At the PET-MAD-S 1.6 (machine-learned potential) level, a 2D sheet of AsClTa (+1.6% uniaxial strain along a shortest lattice vector) (remark: without LO-TO splitting) shows a maximum zone-center phonon frequency (no LO-TO splitting) of 297 1/cm. At the PBEsol level, orthorhombic N2NbTa (space group #44) (remark: without LO-TO splitting) shows a maximum zone-center phonon frequency (no LO-TO splitting) of 595 1/cm.